Calculated properties

When intermetallic Ca5Ag4Al (P4/mmm) is calculated with r²SCAN, the plasma frequency is 5.41 eV, the Fermi velocity v_F (rms) is 6.76 ×10⁵ m/s, the resistivity–mean free path product (ρλ) is 12.8 ×10⁻¹⁶ Ω m², the minimum plasma energy ħω_p is 4.75 eV, the ω_p,max is 5.72 eV and the product of resistivity and electron mean free path along the most favourable axis is 11.0 ×10⁻¹⁶ Ω m². When Cd(H2PO3)2·H2O (P-1) is calculated with r2SCAN+rVV10 shifted to the HSE06 gap, the n(0) is 1.60, the high-frequency dielectric constant is 2.56, the index of refraction at 589 nm is 1.61, the long-wavelength birefringence is 0.060, the birefringence at 589 nm is 0.060 and the Abbe number is 69. We ran r²SCAN on Y2Au6Al (P-3m1) and found that its imaginary part of the interband dielectric function at 0.5 eV is 81, its imaginary part of the interband dielectric function at 0.75 eV is 69, its imaginary part of the interband dielectric function at 1 eV is 52, its imaginary part of the interband dielectric function at 1.25 eV is 39, its imaginary part of the interband dielectric function at 1.5 eV is 30 and its imaginary part of the interband dielectric function at 2 eV is 13. When Li2AmSiO4 (I-42m) is calculated with r²SCAN, the magnitude of the spin contribution to the americium magnetic moment in the presence of SOC is 6.04 μ_B and the net spin magnetisation including spin-orbit coupling is 6.87 μB per formula unit. When Pd6Au3In (P21/m) is calculated with r²SCAN, the number of electrons in occupied 4d states per Pd atom is 9.4, the occupied Pd 4d band centre relative to E_F is -2.25 eV, the number of electrons in occupied 5d states per Au atom is 9.7, the occupied Au 5d band centre relative to E_F is -3.94 eV, the number of electrons in occupied 5s states per In atom is 1.1 and the occupied In 5s band centre relative to E_F is -6.36 eV. When La2Ni3As (lanthanum nickel arsenide) (Fmmm) is calculated with r²SCAN, the plasma frequency is 2.23 eV, the Fermi velocity v_F (rms) is 2.85 ×10⁵ m/s, the resistivity–mean free path product (ρλ) is 30.7 ×10⁻¹⁶ Ω m², the minimum plasma energy ħω_p is 1.98 eV, the ω_p,max is 2.35 eV and the product of resistivity and electron mean free path along the most favourable axis is 24.9 ×10⁻¹⁶ Ω m². We ran r2SCAN+U on K2MnF5·H2O (P21/m) and found that its mean-field ordering temperature is 142 K and its paramagnetic Curie–Weiss temperature is -143 K. Measurements on it find a Curie-Weiss temperature of -295 K (magnetic susceptibility). We ran r2SCAN+U on SrCa7Mn6Ti2O24 (Amm2) and found that its ⟨V_Bader⟩(Sr) is 14.3 Å^3, its ⟨V_Bader⟩(Ca) is 11.2 Å^3, its ⟨V_Bader⟩(Mn) is 6.5 Å^3, its ⟨V_Bader⟩(Ti) is 6.5 Å^3 and its ⟨V_Bader⟩(O) is 11.7 Å^3.